formula, case, theory, bond distance of the new In-N bond in the product state [angstrom], bond distance of the new C-Al bond in the product state [angstrom]
clean AlN (10-10), "reaction In(CH3)3(g) → In(CH3)2* + CH3* (dissociative adsorption; In(CH3)2 goes to the N atom and CH3 to the Al atom) at two top atoms that face each other across a trough (bare Al and bare N), surface cell area 1.23 nm²", r2SCAN+rVV10, 2.38, 2.00